Simulation summary

crystal, case, theory, remark, shortest edge of the pseudocubic cell [Å], middle edge of the pseudocubic cell [Å], longest edge of the pseudocubic cell [Å]
antipolar Pbca phase of ZrO2 with Sr substituted on 3.12% of the cation sites and 1.56% of the O sites vacant for charge compensation, "+1% biaxial strain relative to the polar phase's (001) plane, lowest-energy orientation for this phase, one Zr31SrO63 SQS cell", LDA, not checked against measurements, 4.961, 5.071, 5.275
La-doped monoclinic ZrO2 (P21/c) with La on 6.25% of cation sites and charge-compensating vacancies on 1.56% of O sites, "-3% biaxial strain relative to the polar phase's (111) plane, lowest-energy orientation for this phase, one Zr30La2O63 SQS cell", LDA, not checked against measurements, 5.083, 5.099, 5.218
polar orthorhombic (Pca21) ZrO2 with Al on 6.25% of the cation sites and compensating vacancies on 1.56% of the O sites, "clamped to the polar phase's (111) plane at -1% biaxial strain, in its own lowest orientation, one quasi-random Zr30Al2O63 cell", r²SCAN, not checked against measurements; the best-oriented polar phase is strongly distorted, 5.045, 5.063, 5.265
antipolar orthorhombic (Pbca) HfO2 with Y on 6.25% of the cation sites and compensating vacancies on 1.56% of the O sites, "stress-free, one quasi-random Hf30Y2O63 cell", r²SCAN, -, 5.039, 5.084, 5.245
"P42/nmc-phase ZrO2 whose cation sites are 6.25% Gd and whose O sites are 1.56% vacant, the vacancies compensating the dopant", "-3% biaxial strain relative to the polar phase's (001) plane, lowest-energy orientation for this phase, one Zr30Gd2O63 SQS cell", LDA, not checked against measurements, 4.891, 5.059, 5.146
"P42/nmc-phase Hf0.5Zr0.5O2 whose cation sites are 6.25% Al and whose O sites are 1.56% vacant, the vacancies compensating the dopant", "σ = 0, single SQS configuration, Hf15Zr15Al2O63", HSE06, "not checked against measurements; the tetragonal cell is distorted, and is tetragonal only on average", 5.068, 5.068, 5.218
Sc-doped monoclinic ZrO2 (P21/c) with Sc on 6.25% of cation sites and charge-compensating vacancies on 1.56% of O sites, "-3% biaxial strain relative to the polar phase's (001) plane, lowest-energy orientation for this phase, one Zr30Sc2O63 SQS cell", r²SCAN, not checked against measurements, 4.919, 5.118, 5.447
Gd-doped monoclinic ZrO2 (P21/c) with Gd on 18.8% of cation sites and charge-compensating vacancies on 4.69% of O sites, "σ = 0, single SQS configuration, Zr26Gd6O61", PBEsol, not checked against measurements, 5.209, 5.237, 5.342
monoclinic P21/c phase of Hf0.5Zr0.5O2 with 3.12% uncompensated vacancies on the O sublattice, "+2% biaxial strain relative to the polar phase's (001) plane, lowest-energy orientation for this phase, one Hf16Zr16O62 SQS cell", LDA, not checked against measurements, 5.080, 5.098, 5.299
monoclinic P21/c HfO2 doped with 9.38% Ce on the cation sites, "σ = 0, single SQS configuration, Hf29Ce3O64", HSE06, not checked against measurements, 5.172, 5.196, 5.348
P21/c monoclinic ZrO2 with cation-site Sc (6.25%) and anion-site F (3.12%), "σ = 0, single SQS configuration, Zr30Sc2O62F2", PBEsol, not checked against measurements, 5.132, 5.200, 5.300
tetragonal (P42/nmc) Hf0.5Zr0.5O2 with Fe on 6.25% of the cation sites and compensating vacancies on 1.56% of the O sites, "stress-free, one quasi-random Hf15Zr15Fe2O63 cell", LDA, not checked against measurements, 5.014, 5.015, 5.096
monoclinic (P21/c) Hf0.5Zr0.5O2 with uncompensated vacancies on 3.12% of the O sites, "stress-free, one quasi-random Hf16Zr16O62 cell", HSE06, not checked against measurements, 5.133, 5.187, 5.298
"orthorhombic antipolar ZrO2 (space group No. 61, Pbca) containing titanium on 6.25% of its cation sites", "+2% biaxial strain relative to the polar phase's (001) plane, lowest-energy orientation for this phase, one Zr30Ti2O64 SQS cell", PBEsol, not checked against measurements, 4.918, 5.131, 5.354
Ge-doped tetragonal Hf0.5Zr0.5O2 (P42/nmc) with 6.25% of the cation sites substituted, "-3% biaxial strain relative to the polar phase's (111) plane, lowest-energy orientation for this phase, one Hf15Zr15Ge2O64 SQS cell", r²SCAN, "not checked against measurements; the tetragonal cell is distorted, and is tetragonal only on average", 5.058, 5.066, 5.300
"tetragonal (P42/nmc) ZrO2 with La on 6.25% of the cation sites, compensating vacancies on 1.56% of the O sites and uncompensated vacancies on 1.56% of the O sites", "stress-free, one quasi-random Zr30La2O62 cell", r²SCAN+rVV10, not checked against measurements, 5.113, 5.121, 5.225
tetragonal (P42/nmc) ZrO2 with Y on 6.25% of the cation sites and compensating vacancies on 1.56% of the O sites, "clamped to the polar phase's (001) plane at -2% biaxial strain, in its own lowest orientation, one quasi-random Zr30Y2O63 cell", PBEsol, not checked against measurements, 4.964, 5.124, 5.160
"P42/nmc-phase Hf0.5Zr0.5O2 whose cation sites are 6.25% Sc and whose O sites are 1.56% vacant, the vacancies compensating the dopant", "+1% biaxial strain relative to the polar phase's (111) plane, lowest-energy orientation for this phase, one Hf15Zr15Sc2O63 SQS cell", PBEsol, not checked against measurements, 5.076, 5.078, 5.177
"monoclinic HfO2, space group P21/c, anion-doped with nitrogen (3.12% of anion sites) and containing 1.56% compensating oxygen vacancies", "lattice-matched to the (111) plane of the polar phase at 0% biaxial strain, in its own lowest-energy orientation, Hf32O61N2 supercell", LDA, not checked against measurements; the monoclinic phase is strongly distorted, 5.018, 5.120, 5.323
monoclinic (P21/c) Hf0.5Zr0.5O2 with Al on 18.8% of the cation sites and compensating vacancies on 4.69% of the O sites, "stress-free, one quasi-random Hf13Zr13Al6O61 cell", PBEsol, not checked against measurements, 5.038, 5.125, 5.195
"P42/nmc-phase ZrO2 whose cation sites are 3.12% Sr and whose O sites are 1.56% vacant, the vacancies compensating the dopant", "σ = 0, single SQS configuration, Zr31SrO63", r²SCAN, not checked against measurements, 5.111, 5.112, 5.225
Pca2₁ Hf0.5Zr0.5O2 with 6.25% Si on the cation sites, "0% biaxial strain relative to the polar phase's (001) plane, lowest-energy orientation for this phase, one Hf15Zr15Si2O64 SQS cell", PBEsol, not checked against measurements, 5.018, 5.024, 5.283
nonpolar Pbcn phase of Hf0.5Zr0.5O2 with 3.12% cation-site Ga and 1.56% anion-site F substitution, "σ = 0, single SQS configuration, Zr16Hf15GaO63F", PBEsol, not checked against measurements, 4.940, 5.190, 5.687
antipolar Pbca phase of ZrO2 with Bi substituted on 6.25% of the cation sites and 1.56% of the O sites vacant for charge compensation, "σ = 0, single SQS configuration, Zr30Bi2O63", r²SCAN+rVV10, not checked against measurements, 5.046, 5.118, 5.287